{"compound": "clean Ge(001)-(2×1) with a top layer of Sb", "system": "reaction 2 Sb (top layer) → Sb2(g) + a dimer vacancy (desorption of a group V dimer) at the two atoms of one dimer (bare Sb and bare Sb), cell cross-section 2.56 nm² parallel to the surface", "method": "HSE06-D3(BJ)//r2SCAN+rVV10", "remark": "not checked against measurements; for the first to leave a perfect terrace", "reaction energy with products at infinite separation [eV]": 5.92}
{"compound": "amorphous InGaZnO4 (a-InGaZnO4)", "system": "O vacancy (charge +1; the missing O was bonded to 3 In and 1 Zn; nearest metals Zn at 1.8 Å, In at 2.2 Å, In at 2.4 Å, In at 2.5 Å and Zn at 3.0 Å)", "method": "LAK on r2SCAN geometries", "remark": "not checked against measurements; a learned potential made the glass; this form is never the stable one in HSE06", "square root of the second central moment of the full EPR spectrum due to In, Ga and H hyperfine interactions [mT]": 60.1, "standard deviation σ of the entire In, Ga and H hyperfine pattern in ESR after removing the nucleus with the largest contribution [mT]": 10.4, "spin participation ratio (as a fraction of a cell of about 170 atoms)": 0.065}
{"compound": "InF3(s)", "space_group": "R-3c", "system": "etch reaction InF3(s) + 2 Hhfac(g) → InF(hfac)2(g) + 2 HF(g)", "method": "RPBE//r2SCAN+rVV10", "remark": "only r2SCAN+rVV10 has a lab check's verdict", "overall reaction energy per atom removed [eV]": 1.27}
{"compound": "non-crystalline SiO2", "system": "reaction Si-O + H2O → Si-OH + H-O of one molecule with one Si-O bond, lowest located in a site search for this bond type", "method": "PBE0-D3(BJ) on r2SCAN+rVV10 geometries", "remark": "the same calculation in r2SCAN+rVV10 missed its lab check on reaction energies; a learned potential made the glass", "reaction energy relative to the gas-phase molecule and the pristine glass (negative = exothermic) [eV]": -0.80}
{"compound": "aqueous scission of the silicon–nitrogen bond in Si(OH)3-N(CH3)2 (a molecular model for SiCN) by HF in the presence of H3O⁺", "system": "3 extra explicit H2O, [preassociated etchant] = 1 M, associative mechanism", "method": "LC-ωPBE-D3(BJ)/SMD//B3LYP-D4", "remark": "this method missed its lab check; ωB97M-V's Si-N barriers are far below those from measured etch rates", "Gibbs free energy barrier at 25 °C (largest rise from the reactants or any preceding minimum) [kJ mol⁻¹]": 40.7, "base-10 logarithm of the per-bond Eyring rate in s⁻¹ at 25 °C and a pre-associated etchant concentration of 1 mol L⁻¹": 5.7}
{"compound": "the reaction RhF4* → RhF3* + F* on Al/Rh-terminated RhAl(110)", "method": "r2SCAN+rVV10//rev-vdW-DF2", "remark": "this method puts whole depositions too far uphill", "ΔE of reaction with adsorbates at infinite separation [eV]": 0.67}
{"compound": "an isolated pair of neutral V and Ir atoms", "system": "lowest electronic state found, relative to the separate atoms", "method": "scalar-relativistic CCSD(T)", "remark": "not checked against measurements", "potential energy of interaction with the atoms 0.4 Å apart [eV]": 4481.6, "potential energy of interaction with the atoms 0.45 Å apart [eV]": 3135.8, "potential energy of interaction with the atoms 0.5 Å apart [eV]": 2255.5, "potential energy of interaction with the atoms 0.6 Å apart [eV]": 1236.4, "potential energy of interaction with the atoms 0.7 Å apart [eV]": 688.8, "potential energy of interaction with the atoms 0.8 Å apart [eV]": 388.8}
{"compound": "SiCl2I2(a) → SiCl2I(a) + I(a) on the Si-terminated (110) face of Mo3Si", "method": "harmonic transition-state theory on rev-vdW-DF2", "remark": "this method missed its lab check on barriers; the barrier may be too low, as DFT didn't follow the whole path; the saddle is mainly another motion than the bond's breaking", "log10(kf/s⁻¹) at 200 °C": 9.2, "log10(kf/s⁻¹) at 300 °C": 9.8, "log10(kf/s⁻¹) at 400 °C": 10.2, "log10 of the reverse rate coefficient in s⁻¹ per surface site at 300 °C, for unit coverages of the reacting species": 5.6, "reactive sticking coefficient at 300 °C (log10)": 0.0}